DFT results

According to PBEsol, Ir2PtCu2Al3 (space group Cmm2) has an E_f of -0.49 eV atom⁻¹.
At the HSE06 level, TiTaIn₂ (space group P4/mmm, #123) shows a V/N of 19.1 Å3/atom.
According to MS2, CsRbTeF4Br2 (space group I-4m2) has an E_f of -2.01 eV atom⁻¹.
At the SevenNet-l3i5 (machine-learned potential) level, YAgSi (space group P6̄m2, #187) shows a bulk modulus B of 79 GPa.
At the HSE12 level, ZnAu₂GeS₂Se₂ (space group C2, #5) shows a calculated lowest direct band-gap energy E_dir of 1.701 eV.
At the PET-OMat-S (machine-learned potential) level, CaCuAl4Ge2 (space group R-3m) (on the lattice of CaAuAl4Ge2) shows a lowest ω_opt(Γ) (< 0 if imaginary) of 66.12 cm-1.
At the LDA level, Rb₂NaAgTiS₄ (space group C222, #21) shows an E_f of -1.23 eV atom⁻¹.
At the DD-r2SCANH level, GaAl₅P₅As (space group Cm, #8) shows a calculated lowest direct band-gap energy E_dir of 2.829 eV.
At the PBEsol level, AlSiP (space group R3m, #160) (+1.5% equibiaxial strain in (112̄0)) shows a strain energy per atom of 5.180 meV/atom and a mean biaxial stress (tension positive) of 2.695 GPa.
At the DSH level, ordered Mg₀.₂Zn₀.₈Te (space group I4̄, #82) shows a calculated E_gap of 2.85 eV.
According to PET-OMat-S (machine-learned potential), Ta₃Zn (space group Pm3̄n, #223) has a polycrystalline longitudinal sound velocity of 3.897 km s⁻¹, a transverse sound velocity v_t of the polycrystalline aggregate of 1.841 km s⁻¹ and a θ_D^el of 238.0 K.
According to MACE-MPA-0 (machine-learned potential), IrCu₃ (space group P6̄m2, #187) (remark: without LO-TO splitting) has a maximum zone-center phonon frequency (no LO-TO splitting) of 225 cm-1.
At the HSE06 level, LaPt₃Al₂ (space group P6/mmm, #191) shows a V/N of 18.1 Å3/atom.
At the r2SCAN level, TiIr₄Al₃ (space group I4/mmm, #139) shows an E_f of -1.04 eV atom⁻¹.
At the PBEsol level, KAlS₂ (space group I4̄m2, #119) shows a θ_D^el of 367.2 K.
According to SCAN, RaCd₂P₂ (space group P3̄m1, #164) has a V/N of 26.5 Å3/atom.